DFT results

| Formula | Symmetry | Method | Energy of formation [eV per atom] |
|---|---|---|---|
| CsZr3F13 | P63mc | r2SCAN+rVV10 | -3.97 |
| LaAgSb2O5 | Pca2_1 | r2SCAN+rVV10 | -1.96 |
| Ta4Si | P-1 | DFT (r2SCAN) | -0.33 |
| PtHfTeSe6 | Pm | r2SCAN+rVV10 | -0.65 |
| HgV2O6 | Pbcn | DFT (r2SCAN) | -2.02 |
| ScCrTaO7 | C2/c | r2SCAN+rVV10 | -2.76 |
| YMn2GaZr2N6 | Cm | DFT (r2SCAN) | -1.21 |
| Bi2NbO5 | P2_1/c | r2SCAN+rVV10 | -2.01 |
| CsHgF2 | I-4m2 | DFT (r2SCAN) | -2.04 |
| BaYO(BO3) | Pnma | DFT (r2SCAN) | -3.25 |
| Y2ScSi2 | P4/mbm | DFT (r2SCAN) | -0.83 |
| spinel Dy2MgS4 | - | DFT (PBEsol) | -1.91 |